First-principles data

We ran rev-vdW-DF2//r2SCAN+rVV10 on the reaction SiMe3(OMe) → SiMe3* + OMe* (SiMe3(OMe) = methoxytrimethylsilane) on clean ruthenium (0001) surface (1.01 nm² surface unit cell) (remark: not checked against measurements) and found that its reaction energy with the products still adsorbed and the surface annealed, referenced to the separated reactants is -1.00 eV. We ran rev-vdW-DF2 on conversion of surface-bound cyclo[CH(O)CHCHCHCHCH] to cyclo[CCHCH(O)CHCHCH] by O adatoms, with OH* as co-product, on Ir(211) (remark: not checked against measurements) and found that its reaction energy relative to isolated adsorbed species, without coadsorbate interactions is 0.52 eV. We ran ωB97M-V//r2SCAN+rVV10 on the etch step (*Si)3SiH + Cl2(g) → (*Si)2SiHCl + *SiCl (Cl2 breaking the Si-Si back bond) on mono-H-terminated Si(111), one H per top-layer Si (surface unit cell of 1.15 nm²) (remark: not checked against measurements) and found that its reaction energy relative to the separated reactants, at the most favorable site found is -0.73 eV. We ran r2SCAN+rVV10 on the reaction [CH3O]* + Hf(NMe2)4 → NMe2* + [CH3O]Hf(NMe2)3 (Hf(NMe2)4 = tetrakis(dimethylamido)hafnium) at a full inhibitor layer of trimethoxy(propyl)silane (bound by Si(nPr)(OMe)3 → SiC5H13O2* + CH3O*; 1.3 per nm²) on clean (001) surface of C54-TiSi₂ (1.57 nm² surface unit cell) (remark: not checked against measurements; the separated products may be too high; the slab has a lower form) and found that its net reaction energy with reactants and products at infinite separation is 0.35 eV. We ran r2SCAN+rVV10//rev-vdW-DF2 on the reaction CH2CNCH2* → CH2NCCH* + H* on Ni/Si-terminated NiSi(111) (remark: not checked against measurements; the surface itself rearranges) and found that its reaction energy relative to isolated adsorbed species, without coadsorbate interactions is -0.13 eV. We ran RPBE//rev-vdW-DF2 on the reaction Co(tmeda)(C2H5)Cl* → Co(tmeda)(C2H4)Cl* + H* on Al/Co-terminated CoAl(110) (tmeda: tetramethylethylenediamine) (remark: this method puts whole depositions too far uphill; the program warned about an electronic state; a pose with a barely broken bond is lower) and found that its reaction energy relative to isolated adsorbed species, without coadsorbate interactions is -0.91 eV. We ran r2SCAN+rVV10 on the reaction O-H* + HfCpCl3 → O-Hf(C5H5)Cl2* + HCl (HfCpCl3 = trichloro(cyclopentadienyl)hafnium) on Cu2O(100) with 5.6 bridging OH per nm² (a model of copper's native oxide) (1.43 nm² cell) (remark: not checked against measurements) and found that its energy of the adsorbed products relative to the separated reactants is -0.89 eV, its net reaction energy with reactants and products at infinite separation is -0.64 eV and its desorption energy E_des of the gas-phase product is 0.25 eV. When the reaction [C2H3O2]* + Ru(tmm)(CO)3 → [C2H3O2]Ru(tmm)(CO)2* + CO (Ru(tmm)(CO)3 = tricarbonyl(trimethylenemethane)ruthenium) at a full inhibitor layer of acetic acid (bound by AcOH + OH* → C2H3O2* + H2O; 4.1 per nm²) on amorphous MoO3 with 4.1 OH per nm² (a model of molybdenum's native oxide) (1.46 nm² cell) is calculated with r2SCAN+rVV10 (remark: not checked against measurements; a structure isn't fully relaxed; one patch of a glass that a learned potential made; the reference layer relaxed to a lower form), the energy of the adsorbed products relative to the separated reactants is 0.74 eV and the net reaction energy with reactants and products at infinite separation is 0.93 eV. We ran ωB97M-V//r2SCAN+rVV10 on the reaction O-H* + RuCpEt(CO)2 → O-Ru(C5H5)(CO)2* + C2H6 (RuCpEt(CO)2 = dicarbonyl(cyclopentadienyl)(ethyl)ruthenium) on OH-terminated amorphous Ta₂O₅ (4.7 OH nm⁻²) (1.27 nm² surface unit cell) (remark: not checked against measurements; one patch of a glass that a learned potential made; the slab has a lower form) and found that its energy of the adsorbed products relative to the separated reactants is -1.69 eV, its net reaction energy with reactants and products at infinite separation is -1.41 eV, its net reaction energy with reactants and products at infinite separation and the surface annealed is -1.53 eV and its desorption energy E_des of the gas-phase product is 0.28 eV. When the reaction Rh(Me-amd)(CO)2* → Rh(Me-amd)(CO)* + CO* on Si-terminated MnP-type RhSi(011) (axes b < a < c) (Me-amd: N,N'-dimethylacetamidinate) is calculated with optB88-vdW//rev-vdW-DF2 (remark: this method puts whole depositions too far uphill), the reaction energy relative to isolated adsorbed species, without coadsorbate interactions is -0.16 eV. When the reaction Ti(N(CH3)2)2Cl2* + H* → Ti(N(CH3)2)Cl2* + HN(CH3)2* on Al-terminated Al3Ti(110) is calculated with r2SCAN+rVV10//rev-vdW-DF2 (remark: this method puts whole depositions too far uphill), the reaction energy relative to isolated adsorbed species, without coadsorbate interactions is -0.02 eV. When the reaction MoCl5 → MoCl4* + Cl* at a full inhibitor layer of isopropanol (bound by iPrOH → C3H7O* + ½ H2; 3.9 per nm²), less one molecule per cell, on bare Mo(110) (1.54 nm² cell) is calculated with r2SCAN+rVV10 (remark: not checked against measurements; other bonds change too; the inhibitors move aside, over an unknown barrier), the energy of the adsorbed products relative to the separated reactants is -6.75 eV. We ran RPBE//rev-vdW-DF2 on the reaction Mo((CH3)3CN)2(N(CH3)2)(NH3)* → Mo((CH3)3CN)2(N(CH3)2)* + NH3* on Mo/N-terminated β-Mo2N(001) (remark: this method puts whole depositions too far uphill; the program warned about an electronic state) and found that its reaction energy relative to isolated adsorbed species, without coadsorbate interactions is -0.83 eV. When the reaction Al(CH3)* → Al* + CH3* on Rh(111) is calculated with rev-vdW-DF2 (remark: this method puts whole depositions too far uphill), the reaction energy relative to isolated adsorbed species, without coadsorbate interactions is 0.56 eV. When the reaction SiMe3(NEt2) → C7H18NSi* + H* (by C-H scission; SiMe3(NEt2) = (diethylamino)trimethylsilane) on clean copper (111) surface (0.88 nm² surface unit cell) is calculated with optB88-vdW//r2SCAN+rVV10 (remark: not checked against measurements), the energy of the adsorbed products relative to the separated reactants is -0.21 eV. When the transfer of an N,N'-diisopropylacetamidinato ligand from Al(iPr-amd)Cl₂* to the Al/Ni-terminated NiAl(110) surface, leaving AlCl₂* (iPr-amd: N,N'-diisopropylacetamidinate) is calculated with RPBE//rev-vdW-DF2 (remark: this method puts whole depositions too far uphill), the reaction energy relative to isolated adsorbed species, without coadsorbate interactions is 0.15 eV. When the reaction Al(N(CH3)2)2(Cp)* → Al(N(CH3)2)(Cp)* + N(CH3)2* on Al-terminated RuAl(100) is calculated with rev-vdW-DF2 (remark: this method puts whole depositions too far uphill), the reaction energy relative to isolated adsorbed species, without coadsorbate interactions is 0.59 eV. We ran optB88-vdW//r2SCAN+rVV10 on the reaction [C6H5S]* + MoO2Cl2 → Cl* + [C6H5S]MoO2Cl at a full inhibitor layer of benzenethiol (bound by PhSH + OH* → C6H5S* + H2O; 2.7 per nm²), less one molecule per cell, on OH-terminated amorphous Al₂O₃ (7.2 OH nm⁻²) (1.11 nm² surface unit cell) (remark: not checked against measurements; one patch of a glass that a learned potential made; the slab has a lower form) and found that its energy of the adsorbed products relative to the separated reactants is -1.10 eV and its net reaction energy with reactants and products at infinite separation is -0.11 eV. When the reaction Co(Cp)* → Co* + (Cp)* on Co/Si-terminated CoSi(100) is calculated with optB88-vdW//rev-vdW-DF2 (remark: this method puts whole depositions too far uphill), the reaction energy relative to isolated adsorbed species, without coadsorbate interactions is 1.56 eV. We ran r2SCAN+rVV10 on the reaction Si-O + H2O → Si-OH + H-O of one molecule with one Si-O bond in SiO₂ in a low-density amorphous state (min. found across such bonds) (remark: this method missed its lab check on reaction energies; the glass is a bond-switching model) and found that its ΔE_r with respect to the isolated gas molecule and the empty glass host (exothermic if < 0) is -0.63 eV. We ran rev-vdW-DF2 on the surface reaction NHN_ads → NH_ads + N_ads on HfN(100) terminated by both Hf and N atoms (remark: not checked against measurements; the program warned about an electronic state) and found that its reaction energy relative to isolated adsorbed species, without coadsorbate interactions is 0.22 eV. We ran HSE06-D3(BJ)//r2SCAN+rVV10 on the reaction Hacac → acac* + H* (by O-H scission; Hacac = acetylacetone (enol)) on amorphous TiO2 with 4.1 OH per nm² (1.46 nm² cell) (remark: not checked against measurements; one patch of a glass that a learned potential made) and found that its energy of the adsorbed products relative to the separated reactants is -1.29 eV. When the reaction Al-O + NH3 → Al-NH2 + H-O of one molecule with one Al-O bond in amorphous HfAl2O5 (at one 1.82 Å bond picked as typical, with the attacked Al bonded to 5 O, and the leaving O to 3 Al at angles of 98° and 132° to the bond) is calculated with rev-vdW-DF2 on r2SCAN+rVV10 geometries (remark: the same calculation in r2SCAN+rVV10 missed its lab check on reaction energies; a learned potential made the glass; other bonds change too; the search is unsure in glasses with a metal; the attacked bond doesn't fully break), the ΔE_r with respect to the isolated gas molecule and the empty glass host (exothermic if < 0) is 1.80 eV. We ran RPBE//r2SCAN+rVV10 on the reaction SiMe3(NEt2) → SiMe3* + NEt2* (SiMe3(NEt2) = (diethylamino)trimethylsilane) on clean tungsten (110) surface (1.13 nm² surface unit cell) (remark: not checked against measurements) and found that its reaction energy with the products still adsorbed and the surface annealed, referenced to the separated reactants is 0.20 eV. We ran optB88-vdW//rev-vdW-DF2 on the reaction SiCl3OH* → SiCl3* + OH* on Ru/Si-terminated CsCl-type RuSi(110) (remark: not checked against measurements) and found that its reaction energy relative to isolated adsorbed species, without coadsorbate interactions is -0.53 eV. We ran RPBE//r2SCAN+rVV10 on the reaction Ge (second layer) + Si (top layer) → Ge (top layer) + Si (second layer) (direct exchange between the top two layers; the two bonded atoms swap places directly, with no adatom or vacancy to help) on strained Si(001)-2x1:H (−3.0% in-plane, negative for compression) (surface cell area 2.22 nm²) (remark: not checked against measurements) and found that its reaction energy (ΔE_rxn) is 0.06 eV. When the reaction O-H* + HfCl4 → O-HfCl3* + HCl at a full inhibitor layer of (dimethylamino)trimethylsilane (bound by SiMe3(NMe2) + H* → SiC3H9* + C2H7N; 2.0 per nm²), less one molecule per cell, on β-Si3N4(0001) with 6.0 OH and 6.0 NH per nm² (1.50 nm² cell) is calculated with r2SCAN+rVV10 (remark: not checked against measurements; the slab has a lower form), the net reaction energy with reactants and products at infinite separation is -0.23 eV. We ran optB88-vdW//rev-vdW-DF2 on the reaction Al(CH3CH(CH2)CH3)2(Cp)* → Al(CH3CH(CH2)CH3)(Cp)* + CH3CH(CH2)CH3* on Al-terminated θ-CuAl2(001) (remark: this method puts whole depositions too far uphill; a bond is so stretched that an adsorbate may be little more than its pieces) and found that its reaction energy relative to isolated adsorbed species, without coadsorbate interactions is -0.26 eV. We ran ωB97M-V//r2SCAN+rVV10 on the reaction O-H* + MoO2(acac)2 → O-MoO(OH)(acac)2* (MoO2(acac)2 = bis(acetylacetonato)dioxomolybdenum) on model native oxide of W: a-WO₃, 4.1 OH nm⁻² (1.46 nm² surface unit cell) (remark: not checked against measurements; one patch of a glass that a learned potential made) and found that its energy of the adsorbed products relative to the separated reactants is -0.68 eV. We ran PBE0-D3(BJ) on r2SCAN+rVV10 geometries on the reaction In-O + H2O → In-OH + H-O of one molecule with one In-O bond in InGaZnO₄ in non-crystalline form (min. found across such bonds) (remark: the same calculation in r2SCAN+rVV10 missed its lab check on reaction energies; a learned potential made the glass; the search is unsure in glasses with a metal; the attacked bond doesn't fully break) and found that its ΔE_r with respect to the isolated gas molecule and the empty glass host (exothermic if < 0) is -0.65 eV. We ran rev-vdW-DF2 on the reaction Ni(CH2CHCH2)(Cp)* + H* → Ni(Cp)* + CH3CHCH2* on Si-terminated NiSi2(111) (remark: this method puts whole depositions too far uphill) and found that its reaction energy relative to isolated adsorbed species, without coadsorbate interactions is -1.42 eV. We ran rev-vdW-DF2//r2SCAN+rVV10 on the reaction Ru(tmm)(CO)3 → Ru(tmm)(CO)2* + CO (Ru(tmm)(CO)3 = tricarbonyl(trimethylenemethane)ruthenium) on TiN(111) ending in a complete oxygen layer at the would-be nitrogen sites, with every third O atom bonded to H (0.93 nm² surface unit cell) (remark: not checked against measurements) and found that its energy of the adsorbed products relative to the separated reactants is 0.46 eV, its net reaction energy with reactants and products at infinite separation is 0.66 eV and its desorption energy E_des of the gas-phase product is 0.20 eV.